Simulation summary

Compound, Symmetry, System, Functional, Result, measured
Li2NbBiO6, R-3, +4.5% (0001) biaxial strain, SevenNet-0 (machine-learned potential), "energy relative to the unstrained cell 20.05 meV/atom; mean in-plane stress, positive in tension 5.446 GPa", -
GeBi2Te4, -, "sheet, -1.6% uniaxial strain in its plane, at right angles to a shortest lattice vector", PET-MAD-S 1.6 (machine-learned potential), "energy relative to the unstrained cell 1.281 meV/atom; uniaxial stress, positive in tension -1.086 N/m", -
GeSi13, Cm, -3% (001) biaxial strain, DFT-PBEsol, volume 19.4 Å³/atom, -
NaNbO3, R3m, -, r2SCAN+rVV10, theoretical band gap 2.77 eV, NaNbO3 (Pbcm): band gap = 3.4 eV (photoconductivity)